Calculated properties

formula & symmetry & method & v$_t$ (polycrystal) [km s⁻¹] & Debye temperature from elastic wave velocities [K] \\
\hline
IrRh$_2$Co$_2$Ni$_3$ & Fmmm & MACE-MPA-0 (machine-learned potential) & 3.212 & 459.9 \\